1. In2Al3PAs4 (space group I-4m2, No. 119), antimony-on-arsenic substitution (site 1 of 2), site fraction 1/12: HSE (remark: doubtful: it includes the strain energy of another functional's geometry) substitution energy 0.7 eV
2. CrHg5O6 (space group C2/c, No. 15), aluminum-on-mercury substitution (site 1 of 3), site fraction 1/10: HSE (remark: doubtful: it includes the strain energy of another functional's geometry) substitution energy -5.4 eV
3. AgAlO2 (space group Pna21, No. 33), iridium-on-silver substitution, site fraction 1/8: r²SCAN substitution energy 2.9 eV
4. ilmenite-type LiNbO3, palladium-on-lithium substitution, site fraction 1/8: r2SCAN+rVV10 substitution energy 5.1 eV